Task: estimate the r²SCAN + spin-orbit coupling result for LuPt2Si2 [I4/mmm, No. 139] (remark: not checked against measurements; the lattice has imaginary phonons at 295 K in one or more functionals).
Answer: ρ₀λ product along a (constant mean free path approximation) 13.5 ×10⁻¹⁶ Ω m², ρ₀λ product along c (constant mean free path approximation) 10.4 ×10⁻¹⁶ Ω m² and direction-averaged ρ₀λ product (constant mean free path approximation) 12.3 ×10⁻¹⁶ Ω m²

Q: What does HSE06 give for HfCuGa [P63/mmc, No. 194] (after r2SCAN structural relaxation) (remark: the lattice has imaginary phonons at 295 K in one or more functionals)?
A: The ρ₀λ product along a (constant mean free path approximation) is 12.5 ×10⁻¹⁶ Ω m², the ρ₀λ product along c (constant mean free path approximation) is 9.82 ×10⁻¹⁶ Ω m² and the ratio λ/⟨σ⟩ of mean free path to direction-averaged conductivity (constant λ) is 11.4 ×10⁻¹⁶ Ω m².

Task: estimate the LAK result for CaGa4 [I4/mmm, No. 139] (after r2SCAN structural relaxation).
Answer: ρ₀λ product along a (constant mean free path approximation) 16.4 ×10⁻¹⁶ Ω m², ρ₀λ product along c (constant mean free path approximation) 51.8 ×10⁻¹⁶ Ω m² and ratio λ/⟨σ⟩ of mean free path to direction-averaged conductivity (constant λ) 21.2 ×10⁻¹⁶ Ω m²

Task: estimate the r²SCAN + spin-orbit coupling result for AuPb2 [I4/mcm, No. 140] (after r2SCAN structural relaxation).
Answer: ρ₀λ product along a (constant mean free path approximation) 16.1 ×10⁻¹⁶ Ω m², ρ₀λ product along c (constant mean free path approximation) 19.7 ×10⁻¹⁶ Ω m² and ratio λ/⟨σ⟩ of mean free path to direction-averaged conductivity (constant λ) 17.1 ×10⁻¹⁶ Ω m²

Q: What does LAK give for La2CuGe6 [Amm2] (r2SCAN structure, axes b < a < c)?
A: The ρ₀λ product along a (constant mean free path approximation) is 23.1 ×10⁻¹⁶ Ω m², the product of bulk resistivity and electron mean free path for current along b, with constant mean free path is 19.9 ×10⁻¹⁶ Ω m², the ρ₀λ product along c (constant mean free path approximation) is 49.8 ×10⁻¹⁶ Ω m² and the ratio λ/⟨σ⟩ of mean free path to direction-averaged conductivity (constant λ) is 26.4 ×10⁻¹⁶ Ω m².

Task: estimate the HSE06 result for GaNb4S8 [F-43m] (r2SCAN structure).
Answer: ρ₀ × λ, isotropic constant electron mean free path 43.1 ×10⁻¹⁶ Ω m²

Task: estimate the r2SCAN result for Cu2GeS3 [Imm2, No. 44] (after r2SCAN structural relaxation, unit cell with a < c < b) (remark: its Fermi surface is small, so slight doping could change this greatly; it has a gap, or nearly one, in some functional, so may be no metal).
Answer: ρ₀λ product along a (constant mean free path approximation) 342 ×10⁻¹⁶ Ω m², product of bulk resistivity and electron mean free path for current along b, with constant mean free path 1470 ×10⁻¹⁶ Ω m², ρ₀λ product along c (constant mean free path approximation) 994 ×10⁻¹⁶ Ω m² and ratio λ/⟨σ⟩ of mean free path to direction-averaged conductivity (constant λ) 651 ×10⁻¹⁶ Ω m²

Task: estimate the r2SCAN result for In5Bi3 [I4/mcm, No. 140] (after r2SCAN structural relaxation) (remark: without dispersion, so weakly bound layers or chains may lie too far apart).
Answer: ρ₀λ product along a (constant mean free path approximation) 17.3 ×10⁻¹⁶ Ω m², ρ₀λ product along c (constant mean free path approximation) 23.3 ×10⁻¹⁶ Ω m² and ratio λ/⟨σ⟩ of mean free path to direction-averaged conductivity (constant λ) 18.9 ×10⁻¹⁶ Ω m²

Q: What does PBEsol give for YRhSi [Pnma, No. 62] (r2SCAN-optimized geometry with lattice parameters b < a < c)?
A: The ρ₀λ product along a (constant mean free path approximation) is 26.6 ×10⁻¹⁶ Ω m², the product of bulk resistivity and electron mean free path for current along b, with constant mean free path is 15.3 ×10⁻¹⁶ Ω m², the ρ₀λ product along c (constant mean free path approximation) is 26.9 ×10⁻¹⁶ Ω m² and the ratio λ/⟨σ⟩ of mean free path to direction-averaged conductivity (constant λ) is 21.4 ×10⁻¹⁶ Ω m².

Q: What does PBEsol give for LiRhIn2 [Fm-3m, No. 225] (remark: not checked against measurements)?
A: The ρ₀ × λ, isotropic constant electron mean free path is 9.36 ×10⁻¹⁶ Ω m².

Q: What does PBEsol give for SrOs2P2 [I4/mmm, No. 139] (after r2SCAN structural relaxation)?
A: The ρ₀λ product along a (constant mean free path approximation) is 18.8 ×10⁻¹⁶ Ω m², the ρ₀λ product along c (constant mean free path approximation) is 23.8 ×10⁻¹⁶ Ω m² and the ratio λ/⟨σ⟩ of mean free path to direction-averaged conductivity (constant λ) is 20.2 ×10⁻¹⁶ Ω m².

Q: What does r2SCAN give for LaNiC2 [Amm2] (r2SCAN structure, axes a < b < c)?
A: The ρ₀λ product along a (constant mean free path approximation) is 12.0 ×10⁻¹⁶ Ω m², the product of bulk resistivity and electron mean free path for current along b, with constant mean free path is 17.8 ×10⁻¹⁶ Ω m², the ρ₀λ product along c (constant mean free path approximation) is 25.0 ×10⁻¹⁶ Ω m² and the ratio λ/⟨σ⟩ of mean free path to direction-averaged conductivity (constant λ) is 16.7 ×10⁻¹⁶ Ω m².

Q: What does r²SCAN + spin-orbit coupling give for BaHg [Pm-3m, No. 221] (after r2SCAN structural relaxation)?
A: The ρ₀ × λ, isotropic constant electron mean free path is 16.6 ×10⁻¹⁶ Ω m².

Task: estimate the HSE06 result for LaNi4Si [Cmmm, No. 65] (DFT-r2SCAN optimised structure, c0 < a0 < b0).
Answer: ρ₀λ product along a (constant mean free path approximation) 19.5 ×10⁻¹⁶ Ω m², product of bulk resistivity and electron mean free path for current along b, with constant mean free path 11.1 ×10⁻¹⁶ Ω m², ρ₀λ product along c (constant mean free path approximation) 12.5 ×10⁻¹⁶ Ω m² and ratio λ/⟨σ⟩ of mean free path to direction-averaged conductivity (constant λ) 13.6 ×10⁻¹⁶ Ω m²

Q: What does r2SCAN give for Zr5Al4 [P63/mcm, No. 193] (after r2SCAN structural relaxation)?
A: The ρ₀λ product along a (constant mean free path approximation) is 29.4 ×10⁻¹⁶ Ω m², the ρ₀λ product along c (constant mean free path approximation) is 11.7 ×10⁻¹⁶ Ω m² and the ratio λ/⟨σ⟩ of mean free path to direction-averaged conductivity (constant λ) is 19.6 ×10⁻¹⁶ Ω m².

Task: estimate the LAK result for Li2IrIn [F-43m, No. 216] (remark: not checked against measurements).
Answer: ρ₀ × λ, isotropic constant electron mean free path 11.5 ×10⁻¹⁶ Ω m²